Computed values

Q: What does PBEsol+DMFT give for Cd substituting for Mn in Mn2FeGe (P4/mmm) (1 in 16)?
A: The maximum long-time d-shell magnetic moment in the paramagnetic phase is 2.456 Bohr magnetons and the largest unscreened (instantaneous) d-shell local moment is 2.929 Bohr magnetons.

Q: What does PBEsol+DMFT give for a (001)-oriented surface of CoHf2N2 (I4/mmm) (17.4 Å thick layer)?
A: The maximum long-time d-shell magnetic moment in the paramagnetic phase is 0.431 Bohr magnetons, the largest unscreened (instantaneous) d-shell local moment is 1.423 Bohr magnetons and the effective mass enhancement is 1.774.

Q: What does PBEsol+DMFT give for AlPd6Mo (P4/mmm)?
A: The maximum long-time d-shell magnetic moment in the paramagnetic phase is 0.754 Bohr magnetons and the largest unscreened (instantaneous) d-shell local moment is 1.969 Bohr magnetons.

Task: estimate the PBEsol+DMFT result for Zr substituting for Ti in TiCo2Al (P4/mmm) (1 in 8).
Answer: maximum long-time d-shell magnetic moment in the paramagnetic phase 0.291 Bohr magnetons and largest unscreened (instantaneous) d-shell local moment 1.595 Bohr magnetons